First-principles data

SrMg2F6 (P-31m), (11-20) surface, 5.2 Å film / r2SCAN / ionization potential (IP): 8.84 eV
rhombohedral KLaSSe(11$\bar{2}$0) surface (R3m), 8.6 Å thick film / r2SCAN / ionization potential (IP): 4.62 eV